With PBEsol, we obtain for wurtzite AlN co-doped with Zn (16.7% of cation sites) and Ti (16.7% of cation sites) ((0001) film, equibiaxial strain 0%, one SQS realization, cell contents Al₃₂Zn₈Ti₈N₄₈) (remark: not checked against measurements) a longitudinal bulk acoustic wave velocity along the c axis, open circuit of 8.80 km/s.
Calculations on wurtzite AlN co-doped with Mg (12.5% of cation sites) and W (4.17% of cation sites) (relaxed lattice parameters and positions (zero stress), one Al₄₀Mg₆W₂N₄₈ SQS, no configurational averaging) with r2SCAN yield a longitudinal bulk acoustic wave velocity along the c axis, open circuit of 9.50 km/s.
With PBEsol, we obtain for wurtzite GaN with Si on 18.8% of the cation sites and compensating vacancies on 6.25% of the cation sites (stress-free, one quasi-random Ga36Si9N48 cell) (remark: not checked against measurements) a longitudinal bulk acoustic wave velocity along the c axis, open circuit of 8.10 km/s.
Calculations on Al₀.₆₇Sc₀.₃₃N (wurtzite), Lu content 2.08% of cation sites (relaxed lattice parameters and positions (zero stress), one Al₃₁Sc₁₆LuN₄₈ SQS, no configurational averaging) with r²SCAN+rVV10 yield a longitudinal bulk acoustic wave velocity along the c axis, open circuit of 8.51 km/s.
Calculations on wurtzite GaN co-doped with Be (8.33% of cation sites) and Si (8.33% of cation sites) (relaxed lattice parameters and positions (zero stress), one Ga₄₀Be₄Si₄N₄₈ SQS, no configurational averaging) with PBEsol (remark: not checked against measurements) yield a longitudinal bulk acoustic wave velocity along the c axis, open circuit of 8.19 km/s.
With HSE06, we obtain for wurtzite Al₀.₇₅Sc₀.₂₅N with titanium substituted on 18.8% of cation sites and a compensating cation-vacancy concentration of 6.25% of cation sites (relaxed lattice parameters and positions (zero stress), one Al₂₄Sc₁₂Ti₉N₄₈ SQS, no configurational averaging) a longitudinal bulk acoustic wave velocity along the c axis, open circuit of 7.53 km/s.
With LDA, we obtain for Ga₀.₇₅Sc₀.₂₅N (wurtzite), Gd content 2.08% of cation sites (relaxed lattice parameters and positions (zero stress), one Ga₃₅Sc₁₂GdN₄₈ SQS, no configurational averaging) (remark: not checked against measurements) a longitudinal bulk acoustic wave velocity along the c axis, open circuit of 7.11 km/s.
With r²SCAN+rVV10, we obtain for Al₀.₆₇Sc₀.₃₃N (wurtzite), La content 8.33% of cation sites ((0001) film, equibiaxial strain +2%, one SQS realization, cell contents Al₂₈Sc₁₆La₄N₄₈) (remark: not checked against measurements) a longitudinal bulk acoustic wave velocity along the c axis, open circuit of 7.95 km/s.
With r²SCAN+rVV10, we obtain for AlN (wurtzite), B content 6.25% of cation sites (relaxed lattice parameters and positions (zero stress), one Al₄₅B₃N₄₈ SQS, no configurational averaging) a longitudinal bulk acoustic wave velocity along the c axis, open circuit of 11.29 km/s.
Calculations on wurtzite GaN co-doped with Mg (12.5% of cation sites) and Ti (12.5% of cation sites) (relaxed lattice parameters and positions (zero stress), one Ga₃₆Mg₆Ti₆N₄₈ SQS, no configurational averaging) with LDA (remark: not checked against measurements) yield a longitudinal bulk acoustic wave velocity along the c axis, open circuit of 7.65 km/s.
With PBEsol, we obtain for wurtzite GaN with Zn on 2.08% of the cation sites and O on 2.08% of the anion sites (relaxed lattice parameters and positions (zero stress), one Ga₄₇ZnN₄₇O SQS, no configurational averaging) (remark: not checked against measurements) a longitudinal bulk acoustic wave velocity along the c axis, open circuit of 7.92 km/s.
Calculations on wurtzite AlN with Sc on 29.2% of the cation sites (stress-free, one quasi-random Al34Sc14N48 cell) with r²SCAN+rVV10 yield a longitudinal bulk acoustic wave velocity along the c axis, open circuit of 9.16 km/s.